Task: estimate the HSE06 (partly with r²SCAN force constants) + T-matrix and Boltzmann transport result for carbon-site calcium (Ca_C) in zinc-blende SiC (1E20 defects/cm3 of charge +2, Ca relaxes away from the ideal site, phonon scattering by carriers not included) (remark: the same calculation in r2SCAN missed its lab check on dopants that give free carriers; the defect's scattering is probably a little low; may not be converged in the phonon mesh; from a small supercell, whose images affect the defect strongly).
Answer: κ_lat at 300 K with the defect modeled as a pure force-constant perturbation 198 W m⁻¹ K⁻¹

Q: What does r²SCAN + T-matrix and Boltzmann transport give for silicon-site iron (Fe_Si) in zinc-blende GeSi in F-43m (ordered cell, 1 × 10²⁰ defects per cm³, each with charge -2 and 4 unpaired electrons, no phonon scattering by free carriers) (remark: this method missed its lab check on dopants that give free carriers; leaves out scattering by the defect's spin or reorientation; the real, disordered material conducts heat much less well)?
A: The κ_L (300 K, defect mass perturbation only) is 108 W m⁻¹ K⁻¹ and the κ_lat at 300 K with the defect modeled as a pure force-constant perturbation is 50.8 W m⁻¹ K⁻¹.

Task: estimate the PBEsol (partly with r²SCAN force constants) + T-matrix and Boltzmann transport result for silicon-site iridium (Ir_Si) in β-Si3N4 in P63/m (q = +1, without phonon-carrier scattering, orientational average) (remark: the same calculation in r2SCAN missed its lab check on dopants that give free carriers; the defect's scattering is probably a little low; rough, as it's largely extrapolated to long waves; this method makes the pure crystal's conductivity far too high).
Answer: lattice thermal conductivity at 300 K for a defect concentration of 1 × 10²¹ cm⁻³ 12.9 W m⁻¹ K⁻¹

Task: estimate the PBEsol (partly with r²SCAN force constants) + T-matrix and Boltzmann transport result for Mg on Sn's site in rutile SnO2 in P42/mnm (charge -1, 1 unpaired electron, no free-carrier scattering, 1e20 defects/cm³, averaged over directions) (remark: the same calculation in r2SCAN missed its lab check on dopants that give free carriers; the defect's scattering is probably a little low; leaves out scattering by the defect's spin or reorientation; the change in the bonds probably reaches beyond the atoms calculated; sensitive to a small gap between the defect's levels).
Answer: LTC at 300 K with a 20 nm boundary MFP 8.72 W m⁻¹ K⁻¹, LTC at 300 K with a 100 nm boundary MFP 14.5 W m⁻¹ K⁻¹ and LTC at 300 K with a 1000 nm boundary MFP 21.4 W m⁻¹ K⁻¹

Q: What does HSE06 (partly with r²SCAN force constants) + T-matrix and Boltzmann transport give for indium-site hafnium (Hf_In) in wurtzite InN (q = +1, without phonon-carrier scattering, orientational average) (remark: the same calculation in r2SCAN missed its lab check on dopants that give free carriers; the defect's scattering is probably a little low)?
A: The κ_ph (T = 300 K, n_def = 1 × 10¹⁷ cm⁻³) is 132 W m⁻¹ K⁻¹, the κ_ph (T = 300 K, n_def = 1 × 10¹⁸ cm⁻³) is 132 W m⁻¹ K⁻¹, the phonon thermal conductivity at 300 K and a defect density of 1 × 10¹⁹ cm⁻³ is 128 W m⁻¹ K⁻¹, the lattice thermal conductivity κ_L (300 K, 1e20 defects/cm³) is 103 W m⁻¹ K⁻¹ and the lattice thermal conductivity at 300 K for a defect concentration of 1 × 10²¹ cm⁻³ is 47.2 W m⁻¹ K⁻¹.

Task: estimate the PBEsol (partly with r²SCAN force constants) + T-matrix and Boltzmann transport result for indium-site bismuth (Bi_In) in bixbyite In2O3 (In(C2) site, q = +2, without phonon-carrier scattering) (remark: the same calculation in r2SCAN missed its lab check on dopants that give free carriers; the defect's scattering is probably a little low).
Answer: κ_ph (T = 300 K, n_def = 1 × 10¹⁷ cm⁻³) 12.8 W m⁻¹ K⁻¹, κ_ph (T = 300 K, n_def = 1 × 10¹⁸ cm⁻³) 12.8 W m⁻¹ K⁻¹, phonon thermal conductivity at 300 K and a defect density of 1 × 10¹⁹ cm⁻³ 12.7 W m⁻¹ K⁻¹, lattice thermal conductivity κ_L (300 K, 1e20 defects/cm³) 11.7 W m⁻¹ K⁻¹ and lattice thermal conductivity at 300 K for a defect concentration of 1 × 10²¹ cm⁻³ 8.10 W m⁻¹ K⁻¹

Q: What does r²SCAN + T-matrix and Boltzmann transport give for a substitutional selenium impurity (Se_C) in cubic diamond (C) (defect charge +1, spin moment 1 μ_B, 1×10²⁰ defects per cm³, phonon-electron scattering not included) (remark: this method missed its lab check on dopants that give free carriers; leaves out scattering by the defect's spin or reorientation)?
A: The LTC at 300 K with a 20 nm boundary MFP is 57.4 W m⁻¹ K⁻¹, the LTC at 300 K with a 100 nm boundary MFP is 133 W m⁻¹ K⁻¹ and the LTC at 300 K with a 1000 nm boundary MFP is 213 W m⁻¹ K⁻¹.

Q: What does r²SCAN + T-matrix and Boltzmann transport give for gallium-site rhodium (Rh_Ga) in beta-Ga2O3 in C2/m (octahedral Ga site, neutral charge state, defect concentration 1 × 10²⁰ cm⁻³, directionally averaged) (remark: this method missed its lab check)?
A: The LTC at 300 K with a 20 nm boundary MFP is 5.95 W m⁻¹ K⁻¹, the LTC at 300 K with a 100 nm boundary MFP is 9.80 W m⁻¹ K⁻¹ and the LTC at 300 K with a 1000 nm boundary MFP is 14.9 W m⁻¹ K⁻¹.

Q: What does r²SCAN + T-matrix and Boltzmann transport give for aluminum-site lanthanum (La_Al) in zinc-blende AlSb (q = 0, La displaced into an interstitial–vacancy-like geometry, n_def = 1 × 10²⁰ cm⁻³) (remark: this method missed its lab check; rough, as an atom is too loosely held to be harmonic)?
A: The κ_L (300 K, defect mass perturbation only) is 31.2 W m⁻¹ K⁻¹ and the κ_lat at 300 K with the defect modeled as a pure force-constant perturbation is 16.6 W m⁻¹ K⁻¹.

Task: estimate the r²SCAN + T-matrix and Boltzmann transport result for a titanium interstitial (Ti_i) in c-BN (uncharged defects, concentration 1×10^20 cm^-3) (remark: this method missed its lab check).
Answer: κ_L (300 K, massless defect, IFC perturbation only) 333 W m⁻¹ K⁻¹

Task: estimate the HSE06 (partly with r²SCAN force constants) + T-matrix and Boltzmann transport result for oxygen-site nitrogen (N_O) in wurtzite ZnO (defect conc. 1E20/cm3, q = +1, 2 unpaired e⁻, directional avg., excl. free-carrier scattering) (remark: the same calculation in r2SCAN missed its lab check on dopants that give free carriers; leaves out scattering by the defect's spin or reorientation; from a small supercell, whose images affect the defect strongly).
Answer: κ_L (300 K, defect mass perturbation only) 54.1 W m⁻¹ K⁻¹